r2SCAN on HSE06 geometries gives a pair made of Y on the La site and an O-site vacancy in A-lanthanum oxide (-1 charge state, spin-1/2, at the O site with 6 La neighbors at an average distance of 2.73 Å, near-C1 symmetry) (remark: this charge is never the stable one; the defect's images may have set the spin's place) a net spin on all the La atoms of 0.46 electrons, a net spin on all the O atoms of 0.46 electrons and a net spin on all the Y atoms of 0.07 electrons.